Calculated properties

| compound | space group | system | functional | remark | result |
|---|---|---|---|---|---|
| CH2C(C)NCHC + O → CHC(C)NCHC + OH reaction with all species adsorbed on Ni(111) | - | - | optB88-vdW//rev-vdW-DF2 | the same calculation in rev-vdW-DF2 missed its lab check | activation barrier from the separately adsorbed reactants 1.36 eV |
| aluminum nitride | P63mc | wurtzite, [2-1-10] tension at a fixed hydrostatic pressure of 8 GPa, other stress components relaxed, stress and strain relative to the hydrostatic state | r2SCAN | - | stiffness of the softest long-wavelength acoustic wave (at 12.5% tensile strain) 46.1 GPa |
| S2F10(g) + e⁻ → SF5⁻(g) + SF5(g) | - | parent molecule: disulfur decafluoride | B2GP-PLYP-D3(BJ)//ωB97X-D3(BJ) | not checked against measurements | thermochemical threshold energy at 0 K -2.53 eV |
| film of SiO2 on (001) Si0.75Ge0.25 fully strained to Si | - | O atom (bonded to 1 H at 1.00 Å and 2 Si at 1.82 to 1.83 Å; bonded to the added H; at the interface) at interstitial H (charge +1; 1.0 Å into the amorphous SiO2 from the interface) in a stack | r2SCAN ΔSCF on HSE06 geometries | atoms' shifts narrowly missed their lab check; one small model of the interface; the alloy is an ordered stand-in | core-level O 1s binding-energy shift (relative to the same atom without the defect) 2.84 eV |
| reaction Mo(N(CH3)2)4(NH)* → Mo(HN(CH3)2)(N(CH3)2)3N* on Mo/N-terminated β-Mo2N(001) | - | - | rev-vdW-DF2 | this method puts whole depositions too far uphill | reaction energy (each species adsorbed separately) 0.54 eV |
| cubic Laves phase NaPt2 | - | cell and coordinates from the r²SCAN meta-GGA | r2SCAN+SOC + Boltzmann transport with a constant relaxation time | the same calculation in r2SCAN missed its lab check on Hall coefficients for a constant mean free path | ordinary weak-field Hall coefficient at 295 K (negative if electron-like) 2.86 ×10⁻¹⁰ m³/C |
| hydrolysis of Si(NH2)3–NHSi(CH3)3 (a cluster mimicking SiCN) at the Si–N bond promoted by H3PO4(aq) | - | plus 3 explicit H2O, etchant conc. 1 M, proceeding associatively | ωB97M-V/SMD//B3LYP-D4 | this method missed its lab check; the vibrations don't confirm a saddle | Gibbs energy of the fifth transition state relative to the separated reactants (H transfer, 25 °C) -15.7 kJ/mol |
| gallium phosphide | - | (Vac_P + Vac_Ga) complex, charge +1, spin 1/2, about Cs symmetry, nucleus: Ga with 4 P at 2.35 to 2.38 Å, 2.35 Å from the atom with the most spin | HSE06 | the isotropic part lacks core polarization | isotropic ⁶⁹Ga hyperfine coupling a -52.6 MHz; axial ⁶⁹Ga hyperfine coupling b (A∥ = a + 2b) -1.69 MHz |
| fluorinated α-Al2O3(0001), with 5.1 terminal F and 5.1 bridging F per nm² | - | surface Al atom (bonded to 2 F and 2 O; 1.6 Å below the surface's top heavy atom; one of 7 alike) | HSE06 ΔSCF on r2SCAN+rVV10 geometries | its lab check passed, but had no case like this | core-level Al 2p3/2 binding-energy shift (relative to the substrate's own line) 0.15 eV |
| the reaction SiHN(C(CH3)(NCH(CH3)2))(CH(CH3)2)* → SiN(C(CH3)(NCH(CH3)2))(CH(CH3)2)* + H* on Ni-terminated δ-Ni2Si(100) (axes b < a < c) | - | - | r2SCAN+rVV10//rev-vdW-DF2 | the same calculation in rev-vdW-DF2 missed its lab check; the surface itself rearranges | activation barrier from the adsorbed reactant 0.30 eV |
| amorphous InGaZnO_x (In/Ga/Zn molar ratio 1/3/6) | - | O atom (neighbours Ga at 1.82 Å (which has 4 O), Zn at 1.89 Å (4 O), Zn at 1.92 Å (4 O); 3.0 Å from the defect) at an O vacancy (charge +1; the missing O was bonded to 1 Ga and 2 Zn; nearest metals Zn at 1.8 Å, Ga at 1.8 Å, Ga at 2.8 Å, Zn at 2.9 Å and Zn at 3.4 Å) | LAK on r2SCAN geometries | not checked against measurements; a learned potential made the glass; it may ionize in a larger cell; this form is never the stable one in HSE06 | isotropic ¹⁷O hyperfine coupling -27.1 MHz; principal ¹⁷O hyperfine value (smallest in size) -19.5 MHz; principal ¹⁷O hyperfine value (middle in size) -19.6 MHz; principal ¹⁷O hyperfine value (largest in size) -42.2 MHz |
| Al2O3/Al0.25Ga0.75N(0001) | - | O atom (bonded to 3 Al at 1.84 to 1.90 Å; 3.0 Å from the defect's centre; 5.3 Å into the amorphous Al2O3 from the interface at the Ga face (0001) of Al0.25Ga0.75N) at an O vacancy (charge 0; 4.8 Å into the amorphous Al2O3 from the interface at the Ga face (0001) of Al0.25Ga0.75N) in a stack | PBEsol ΔSCF on HSE06 geometries | atoms' shifts narrowly missed their lab check; one small model of the interface; the glass has partly ordered; atoms move off their sites | core-level O 1s binding-energy shift (relative to the same atom without the defect) -0.33 eV; initial-state part of the O 1s shift (relative to the same atom without the defect) -0.17 eV; final-state (screening) part of the O 1s shift (relative to the same atom without the defect) -0.16 eV |
| gas-phase oxidative addition Rh(EtCp) + SiH4 → RhH(EtCp)(SiH3) | - | - | ωB97X-D3(BJ) | - | reaction entropy at 298 K and 1 bar -166.8 J/(mol K); zero-point contribution to the reaction enthalpy 7.0 kJ/mol |
| otherwise H-passivated Si(001)-2×1 surface | - | reaction SiH2Cl2(g) → SiHCl2* + H* (dissociative adsorption) at the two atoms of one dimer (bare Si and bare Si), 2.36 nm² slab cell | transition-state theory on HSE06-D3(BJ)//r2SCAN+rVV10 | r2SCAN+rVV10 missed its lab check on barriers | log10 of the rate of crossing the barrier in s⁻¹ (from the gas at 1 Torr, per free site, 400 °C) 3.7; log10 of the rate of crossing the barrier in s⁻¹ (from the gas at 1 Torr, per free site, 600 °C) 3.2; log10 of the rate of crossing the barrier in s⁻¹ (from the gas at 1 Torr, per free site, 800 °C) 2.9; log10 of the rate of crossing the barrier in s⁻¹ (from the gas at 1 Torr, per free site, 1000 °C) 2.8; log10 of the rate constant of crossing the barrier in s⁻¹ (from the adsorbed state, 400 °C) 11.4; log10 of the rate constant of crossing the barrier in s⁻¹ (from the adsorbed state, 600 °C) 11.6 |
| cuprite (cuprous oxide) | - | Pd_Cu, chemical potentials referenced to the elemental phases | rev-vdW-DF2 with HSE06 band edges | not checked against measurements | formation energy with Fermi level in mid gap 0.69 eV; most stable charge with Fermi level in mid gap 0.00 e |
| an isolated pair of neutral Al and Xe atoms | - | lowest electronic state found, relative to the separate atoms | scalar-relativistic LDA | not checked against measurements | interaction energy (0.25 Å apart) 7456.8 eV; interaction energy (0.3 Å apart) 4970.4 eV; interaction energy (0.35 Å apart) 3437.6 eV; interaction energy (0.4 Å apart) 2422.9 eV; interaction energy (0.45 Å apart) 1757.4 eV; interaction energy (0.5 Å apart) 1308.8 eV |
| the aqueous cleavage of the Mo-O bond of MoO2(OH)-OMoO2OH (a cluster model of MoO3) by NH2OH (by its O) | - | 3 further explicit waters, etchant at 1 mol/L, a path on which the metal first binds the new group | ωB97M-V/SMD//B3LYP-D4 | this method missed its lab check; includes the metal's uptake of water; the metal may hold too few waters; forms with a further bridge, which can be much lower, were left out | Gibbs energy of the reactant complex relative to the separated reactants (25 °C) -24.3 kJ/mol; Gibbs energy of the first transition state relative to the separated reactants (Mo-O forms and H transfer, 25 °C) -3.8 kJ/mol; Gibbs energy of the intermediate relative to the separated reactants (with the bond whole and a new group other than water on the metal, 25 °C) -10.5 kJ/mol; Gibbs energy of the product complex relative to the separated reactants (25 °C) 19.2 kJ/mol |
| bare Ru(0001) | - | reaction Ta(NMe2)5 → Ta(NMe2)4* + NMe2* (Ta(NMe2)5 = pentakis(dimethylamido)tantalum) at a full inhibitor layer of acetic acid (bound by AcOH → C2H3O2* + ½ H2; 7.6 per nm²), 1.57 nm² cell, gas at 10 Pa | transition-state theory on optB88-vdW//r2SCAN+rVV10 | not checked against measurements; a surface atom is drawn up, over an unknown barrier; from a constrained structure, not a true saddle; its electronic state is in doubt; the top may be a constrained point on the way into the layer; with estimated vibrations | log10 of the rate constant of the reaction from the adsorbed state in s⁻¹ (250 °C) -43.2 |
| vacancy of Sn beside a vacancy of S in free-standing monolayer 1T-SnS2 | - | - | dielectric-dependent range-separated hybrid r2SCAN | one charge is never the lowest in HSE06 (negative U); such values missed their lab check | transition level above valence band (0/-1) 3.00 eV; transition level below conduction band (0/-1) 0.58 eV; transition level relative to the vacuum level (0/-1) -5.02 eV |
| ZrF⁻ formation by electron attachment to gas-phase ZrOF with loss of a neutral oxygen atom | - | - | B2GP-PLYP-D3(BJ)//ωB97X-D3(BJ) | not checked against measurements; spin-contaminated | thermochemical threshold energy at 0 K 7.13 eV |
| the gas-phase reaction ZrCl3(NSi2H6) → ZrCl3 + NSi2H6 | - | NSi2H6: disilylamido | r2SCAN-D4//PBE0-D3(BJ) | not checked against measurements | bond dissociation enthalpy at 298 K 432.4 kJ/mol |
| zircon-type hafnium silicate | - | F_O, global-minimum configuration found for each charge state | HSE06 | a doubtful state; not checked against measurements | change in formation energy at a hydrostatic volume change of -1.5% (charge -1, Fermi level at the valence band top) 102 meV; change in formation energy at a hydrostatic volume change of +1.5% (charge -1, Fermi level at the valence band top) -113 meV; change in formation energy at -2% biaxial strain in the (001) plane (charge -1, Fermi level at the valence band top) -6 meV; change in formation energy at +2% biaxial strain in the (001) plane (charge -1, Fermi level at the valence band top) -21 meV; change in formation energy at -1% strain under uniaxial stress along [100] in the most favourable orientation (charge -1, Fermi level at the valence band top) -17 meV; change in formation energy at +1% strain under uniaxial stress along [100] in the most favourable orientation (charge -1, Fermi level at the valence band top) -23 meV |
| gaseous α-terpinene | - | name: 1-isopropyl-4-methyl-1,3-cyclohexadiene | r2SCAN-D4//ωB97X-D3(BJ) | this method's mean absolute error is over its lab check's limit | vertical ionization energy 7.31 eV |
| amorphous SiO2 surface bearing 4.1 OH groups per nm² | - | tricarbonyl(trimethylenemethane)ruthenium adsorbed on a full inhibitor layer of (tert-butyl)(dimethylamino)dimethylsilane (bound by SiMe2(tBu)(NMe2) + H* → SiC6H15* + C2H7N; 2.1 per nm²), less one molecule per cell,, lateral cell area: 1.45 nm² | rev-vdW-DF2//r2SCAN+rVV10 | not checked against measurements; one patch of a glass that a learned potential made; the slab has a lower form | molecular adsorption energy (negative if bound) -0.56 eV |
| individual Bi atom on the (111) surface of Ag | - | - | transition-state theory on r2SCAN+rVV10 | this method missed its lab check on barriers; only a scale, as the barrier is under 3 kT | rate per path of hopping in the easiest direction (25 °C) 1.3e+11 s⁻¹; rate per path of hopping in the easiest direction (100 °C) 2e+11 s⁻¹; rate per path of hopping in the easiest direction (250 °C) 3.3e+11 s⁻¹; rate per path of hopping in the easiest direction (400 °C) 4.4e+11 s⁻¹ |
| amorphous InGaZnO4 with a low mass density of 5.53 g cm⁻³ | - | Zn atom (neighbours O at 2.01, 2.02, 2.03 and 2.47 Å; H at 1.71 Å; nearest metal Zn at 2.81 Å; 1.71 Å from the defect) at interstitial H (charge -1; as H on metal; nearest metals Zn at 1.7 Å, In at 1.9 Å, Zn at 2.9 Å, In at 2.9 Å and In at 3.4 Å) | HSE06 on r2SCAN geometries | such values missed their lab check; a learned potential made the glass; usually not the lowest form at this charge | quadrupole coupling C_Q of ⁶⁷Zn -19.3 MHz; field-gradient asymmetry η 0.61 |
| the reaction Ir(CH2CHCHCH2)* → Ir* + CH2CHCHCH2* on Ir(111) | - | - | harmonic transition-state theory on r2SCAN+rVV10//rev-vdW-DF2 | the same calculation in rev-vdW-DF2 missed its lab check on barriers | log10 of the forward rate constant in s⁻¹ (200 °C) 0.8; log10 of the forward rate constant in s⁻¹ (300 °C) 2.6; log10 of the forward rate constant in s⁻¹ (400 °C) 3.9; log10 of the backward rate constant in s⁻¹ (300 °C, per site at unit coverages) 7.5 |
| gas-phase reaction [AgI]2 → 2 AgI | - | - | PBE0-D3(BJ) | not checked against measurements | dissociation enthalpy at 298 K 189.6 kJ/mol; reaction entropy at 298 K and 1 bar 144 J/(mol K) |
| the aqueous cleavage of the Si-Br bond of SiH(SiH3)2-Br (a cluster model of silicon after a halogen's etch) by water | - | 3 further explicit waters, in pure water, associative path | r2SCAN-D4/SMD//B3LYP-D4 | this method missed its lab check; the change with temperature is unreliable; rough, as its top isn't a saddle | log10 of the Eyring rate per bond in s⁻¹ (80 °C, in pure water) 8.3; log10 of the Eyring rate per bond in s⁻¹ (160 °C, in pure water) 7.9 |
| (111)-oriented CoSi2 with a bare surface ending in the atomic planes Si, Co, Si | - | C atom (bonded to 3 H and N; one of 8 alike) of intact adsorbed Zr(NMe2)4, 0.91 nm⁻² coverage | r2SCAN ΔSCF on r2SCAN+rVV10 geometries | its lab check passed, but had no case like this | core-level C 1s binding energy (from the Fermi level, calibrated to one measured line) 285.42 eV |
| amorphous indium-zinc oxide (5:1 In:Zn) | - | O atom (bonded to 4 In; 3.27 Å from the defect) at interstitial H (charge -1; as a hydroxyl; nearest metals In at 2.7 Å, In at 2.8 Å, In at 2.8 Å, In at 2.8 Å and In at 2.9 Å) | HSE06 on r2SCAN geometries | such values missed their lab check; a learned potential made the glass; metals trap two of the electrons, and in HSE06 such forms are almost never as stable as charge +1; includes a lasting rearrangement of the glass | quadrupole coupling C_Q of ¹⁷O 2.23 MHz |
| gaseous CF2BrI | - | name: bromodifluoroiodomethane | binary-encounter-Bethe (BEB) theory on Hartree-Fock orbitals with an ωB97M-V threshold | not checked against measurements | total electron-impact ionization cross section at 12 eV 0.534 Å²; total electron-impact ionization cross section at 15 eV 2.15 Å²; total electron-impact ionization cross section at 20 eV 4.59 Å²; total electron-impact ionization cross section at 30 eV 8.00 Å²; total electron-impact ionization cross section at 50 eV 10.8 Å²; total electron-impact ionization cross section at 70 eV 11.4 Å² |